First-principles data

With PBEsol, we obtain for Zn on the Al site (ZnAl) (next to 3 Al, 8 Ru and 3 Ti) in Al3PtRu4Ti2 (Cm) (1/9 substitution) (remark: doubtful: it relaxed to a cell whose proportions differ from the given one's by over 8%) a DOS within ~0.4 eV of E_F of 0.427 states/eV per atom.
Calculations on ordered AlP0.4As0.2Sb0.4 (Imm2) with PBEsol+D3 yield an orientationally averaged effective hole mass (harmonic average) of 0.314 m_e.